Calculated properties

rev-vdW-DF2 on r²SCAN+rVV10 geometries predicts that the reaction Si-C + HF → Si-F + H-C of one molecule with one Si-C bond in hydrogenated amorphous silicon carbonitride (SiCN:H) with 21% H (modelled as Si46N32C26H28) (at one 1.91 Å bond picked for a low product, with the attacked Si bonded to 2 N and 2 C, and the leaving C to 1 H and 3 Si at angles of 84°, 114° and 122° to the bond) (remark: the same calculation in r2SCAN+rVV10 missed its lab check on reaction energies; the glass is a bond-switching model; this glass's gap and easiest reactions may be those of defects) has a reaction energy (from the free gas and the empty glass, negative if favourable) of -2.10 eV. optB88-vdW//rev-vdW-DF2 predicts that the surface reaction MoI₂* + H* ⟶ MoI* + HI* on the Mo(111) slab (remark: this method puts whole depositions too far uphill) has a reaction energy (each species adsorbed separately) of 2.43 eV. r²SCAN+rVV10//rev-vdW-DF2 predicts that the surface reaction CH₃CH* + O* ⟶ CH₃C* + OH* on the Ru(101̄5) slab (remark: not checked against measurements) has a reaction energy (each species adsorbed separately) of -0.23 eV. optB88-vdW//rev-vdW-DF2 predicts that the surface reaction CNH₂_ads → CNH_ads + H_ads on single-crystal Rh(111) (remark: not checked against measurements) has a reaction energy (each species adsorbed separately) of 0.38 eV. r²SCAN+rVV10//rev-vdW-DF2 predicts that the reaction Ru(acac)2(CO)2* + H* → Ru(acac)(CO)2* + Hacac* on Ru/Si-terminated CsCl-type RuSi(110) (Hacac: acetylacetone (enol), acac: acetylacetonate) (remark: this method puts whole depositions too far uphill) has a reaction energy (each species adsorbed separately) of -1.49 eV. RPBE//rev-vdW-DF2 gives the reaction Ti(CH3CH(CH3)OH)(CH3CH(CH3)O)2(NH2)* → Ti(CH3CH(CH3)O)2(NH2)* + CH3CH(CH3)OH* on N/Ti-terminated TiN(100) (remark: this method puts whole depositions too far uphill) a reaction energy (each species adsorbed separately) of -0.10 eV. r²SCAN+rVV10//rev-vdW-DF2 gives the reaction H2O* → OH* + H* on Si-terminated TaSi2(10-12) (remark: not checked against measurements) a reaction energy (each species adsorbed separately) of -1.20 eV. rev-vdW-DF2 predicts that dissociation of adsorbed CH₃CH into CH₂CH* and H* on Al-terminated RuAl(100) (remark: not checked against measurements) has a reaction energy (each species adsorbed separately) of 0.21 eV. rev-vdW-DF2//r²SCAN+rVV10 predicts that the reaction H2 → H* + H* on clean (0001) facet of Co (0.84 nm² cell) (remark: not checked against measurements) has a reaction energy (from the separated reactants to the adsorbed products) of -0.98 eV. rev-vdW-DF2 predicts that the surface reaction NHNH_ads → NHN_ads + H_ads on single-crystal Pt(111) (remark: not checked against measurements) has a reaction energy (each species adsorbed separately) of -0.21 eV. HSE06-D3(BJ)//r²SCAN+rVV10 predicts that the reaction APTES → C9H22NO3Si* + H* (by N-H scission, opening one of the surface's Si-N bonds; APTES = (3-aminopropyl)triethoxysilane) on amorphous Si₃N₄ with 4.3 NH₂ and 4.3 NH per 100 Å² of surface (1.16 nm² cell) (remark: not checked against measurements; its edge-sharing tetrahedra may be unusually reactive; one patch of a glass that a learned potential made; the slab has a lower form) has a reaction energy (from the separated reactants to the adsorbed products, with the surface annealed) of -1.30 eV. optB88-vdW//r²SCAN+rVV10 predicts that the reaction ZrCl4 → ZrCl3* + Cl* on bare W(110) (1.13 nm² cell) (remark: not checked against measurements) has a reaction energy (from the separated reactants to the adsorbed products) of -2.83 eV. rev-vdW-DF2//r²SCAN+rVV10 predicts that the etch step *Ti + *OH + HF(g) → *Ti-F + H2O(g) (HF turning OH into H2O; once the site has reacted with 1 HF) on bare anatase TiO₂(001) (1.28 nm² cell) (remark: not checked against measurements) has a reaction energy (from the separated reactants to the separated products) of 0.34 eV and a reaction energy (from the separated reactants to the separated products, at the best site found) of -0.23 eV. HSE06-D3(BJ)//r²SCAN+rVV10 with a CCSD(T) cluster correction predicts that the etch step (*Si)2SiF2 + HF(g) → (*Si)SiF3 + *SiH (HF breaking the Si-Si back bond; once the site has reacted with 1 F2) on Si(111), with one F on each top Si atom (1.15 nm² cell) (remark: not checked against measurements; an adsorbed atom starts beneath the surface; other bonds change too) has a reaction energy (from the separated reactants to the product) of -1.16 eV. RPBE//rev-vdW-DF2 predicts that Al(N(CH₃)₂)2Cl* → Al(N(CH₃)₂)2* + Cl* on the Al-terminated γ-TiAl(110) surface (remark: this method puts whole depositions too far uphill) has a reaction energy (each species adsorbed separately) of 0.19 eV. RPBE//rev-vdW-DF2 gives CO₂* → CO* + O* on Al/Rh-terminated RhAl(110) (remark: not checked against measurements) a reaction energy (each species adsorbed separately) of -1.28 eV. rev-vdW-DF2 on r²SCAN+rVV10 geometries gives the reaction Si-Si + H2O → Si-OH + H-Si of one molecule with one Si-Si bond in Si-rich a-SiN:H with 13 at.% H (Si₅₂N₅₆H₁₆ model) (mean over 3 typical bonds) (remark: the same calculation in r2SCAN+rVV10 missed its lab check on reaction energies; the glass is a bond-switching model; many such bonds gave no path; at some sites the attacked bond doesn't fully break) a reaction energy (from the free gas and the empty glass, negative if favourable) of 0.19 eV. r²SCAN+rVV10 gives the etch step (*O)3Si(CH3) + HF(g) + HF(g) → (*O)3SiF + CH4(g) + HF(g) (HF replacing CH3, with a second HF as the proton's relay) on amorphous SiO2 with 4.1 Si-CH3 per nm² (at the Si that starts bonded to O at 1.61, O at 1.64, O at 1.66 and C at 1.84 Å, whose 1.84 Å bond breaks, 1.45 nm² cell) (remark: not checked against measurements; may include the release of crowding strain; one patch of a glass that a learned potential made; one site of one small amorphous model) a reaction energy (from the separated reactants to the separated products) of -1.71 eV, a reaction energy (from the separated reactants to the adsorbed products, before desorption) of -2.22 eV and a desorption energy of both gaseous products of 0.52 eV. rev-vdW-DF2//r²SCAN+rVV10 gives the reaction [CH3O3S]* + Hf(NMe2)4 → NMe2* + [CH3O3S]Hf(NMe2)3* (Hf(NMe2)4 = tetrakis(dimethylamido)hafnium) at a full inhibitor layer of methanesulfonic acid (bound by MeSO3H → CH3SO3* + ½ H2; 5.4 per nm²) on clean (111) facet of Cu (1.48 nm² cell) (remark: not checked against measurements; a surface atom is drawn up, over an unknown barrier; includes a rearrangement of the surface; the reference layer relaxed to a lower form) a reaction energy (from the separated reactants to the adsorbed products) of -0.76 eV. optB88-vdW//rev-vdW-DF2 gives the reaction PF2* → PF* + F* on Si-terminated CoSi2(111) (remark: not checked against measurements) a reaction energy (each species adsorbed separately) of -0.69 eV. rev-vdW-DF2 predicts that splitting of SiI₃CH₂CHCH₂* into CH₂CHCH₂* + SiI₃* on the mixed cobalt/silicon-terminated CoSi(100) surface (remark: not checked against measurements) has a reaction energy (each species adsorbed separately) of -1.25 eV. RPBE//rev-vdW-DF2 gives Al(C₂H₅)₃Br* → Al(C₂H₅)₃* + Br* on Al/Sc-terminated Al₃Sc(111) (remark: this method puts whole depositions too far uphill) a reaction energy (each species adsorbed separately) of -0.20 eV. optB88-vdW//r²SCAN+rVV10 gives the reaction O-H* + Ru(EtCp)2 → O-Ru(EtCp)* + EtCpH (Ru(EtCp)2 = bis(ethylcyclopentadienyl)ruthenium) at a full inhibitor layer of butylphosphonic acid (bound by BuPO3H2 + OH* → PC4H10O3* + H2O; 1.4 per nm²) on amorphous WO₃ surface bearing 4.1 OH groups per square nanometer, a model of the native oxide on W metal (1.46 nm² cell) (remark: not checked against measurements; one patch of a glass that a learned potential made) a reaction energy (from the separated reactants to the adsorbed products) of -0.20 eV. r²SCAN+rVV10 gives the reaction Cl* + H* → HCl(g) (recombinative desorption) at neighbouring atoms of two dimers in one row (Si-Cl and Si-H) on otherwise clean Si(001)-2x1, the first atom's dimer partner being one Sb atom (2.36 nm² cell) (remark: not checked against measurements) a reaction energy (to the separated products) of 3.00 eV, a reaction energy (to the adsorbed products, before desorption) of 2.73 eV and a desorption energy of the gaseous product of 0.27 eV.